{"compound": "Th₂CF₂(0001) surface", "space_group": "P3̄m1, #164", "method": "DFT-r2SCAN", "work function φ [eV]": 2.77}
{"compound": "ScSnSe₃", "space_group": "P3̄1m, #162", "method": "r2SCAN+rVV10", "formation energy from the elements [eV per atom]": -1.07}
{"compound": "Zr₂CoNiGeSb(011̄5) surface", "space_group": "R3m, #160", "system": "non-spin-polarized", "method": "DFT-r2SCAN", "remark": "may be polar", "specific surface energy [J m-2]": 1.94}
{"compound": "zinc-blende ZnO", "system": "temperature: 300", "method": "Boltzmann equation in the hybrid HSE06", "orientationally averaged κph at T = 300 K from the BTE with HSE06 force constants [W/m·K]": 59.68, "κL along the lowest-κ direction at 300 K (HSE06, BTE) [W/m·K]": 59.68, "κL,max/κL,min at 300 K (HSE06, BTE)": 1.00, "mean ratio of phonon linewidth to phonon frequency at 300 K from the Boltzmann equation with HSE06 force constants [%]": 0.82, "proportion of lattice thermal conductivity due to interband phonon tunnelling at 300 K (Boltzmann transport, HSE06) [%]": 0.66, "experiment": "ZnO (P63mc): thermal conductivity = 0.6 W/(cm K), or 60 W/(m K)"}
{"compound": "In2(PCl3)(PF6)2", "space_group": "R3", "method": "r2SCAN+rVV10", "net spin moment [Bohr magnetons per atom]": 0.00}
{"compound": "ScHfN₂", "space_group": "R3̄m, #166", "system": "spin-orbit: if heavy", "method": "Ziman's formula (on r2SCAN's electron-phonon coupling, with PBEsol's spin-orbit correction)", "phonon-limited TCR at 300 K (r2SCAN, including any SOC correction) [% per K]": 0.476}
{"compound": "ordered In₀.₂₅Ga₀.₅Al₀.₂₅Sb", "space_group": "I4̄2m, #121", "method": "r2SCAN+rVV10", "net spin moment [Bohr magnetons per atom]": 0.00}
{"compound": "CaAlGe", "space_group": "P-62m", "method": "DFT-r2SCAN", "formation energy from the elements [eV per atom]": -0.53}
{"compound": "lanthanum nitride", "space_group": "R3m, #160", "method": "HSE06 with spin-orbit coupling where it matters, averaged at 300 K", "average hole effective mass (HSE06) [m_0]": 0.72}
{"compound": "Ni₆SbO₈", "space_group": "Fm3̄m, #225", "method": "DFT-r2SCAN", "elastic shear modulus [GPa]": 51, "Young's modulus of elasticity [GPa]": 139}
{"compound": "Ba₂GeP₂N₆", "space_group": "C222₁, #20", "method": "r2SCAN+rVV10", "calculated E_gap [eV]": 3.68}
{"compound": "Zr₂Co₂SnTe", "space_group": "P4̄m2, #115", "system": "temperature: 300", "method": "Boltzmann equation in the hybrid HSE06", "orientationally averaged κph at T = 300 K from the BTE with HSE06 force constants [W/m·K]": 21.77, "κL along the lowest-κ direction at 300 K (HSE06, BTE) [W/m·K]": 21.61, "κL,max/κL,min at 300 K (HSE06, BTE)": 1.02, "mean ratio of phonon linewidth to phonon frequency at 300 K from the Boltzmann equation with HSE06 force constants [%]": 0.46, "proportion of lattice thermal conductivity due to interband phonon tunnelling at 300 K (Boltzmann transport, HSE06) [%]": 0.85}
{"compound": "nitrogen(III) fluoride", "space_group": "I23, #197", "method": "r2SCAN+rVV10", "net spin moment [Bohr magnetons per atom]": 0.00}
{"compound": "ordered RuGe₀.₇₅Si₀.₂₅", "space_group": "R3, #146", "method": "DFT-r2SCAN", "bulk modulus K [GPa]": 194}
{"compound": "BePt₃S₄", "space_group": "P4₂/mmc, #131", "method": "DFT-r2SCAN", "net spin moment [Bohr magnetons per atom]": 0.00}
{"compound": "Cu3Ge15O26", "space_group": "Pm", "system": "wavelength: 555, thickness: 200", "method": "r2SCAN, from the optical spectrum", "plasma frequency of the Drude term [eV]": 2.07}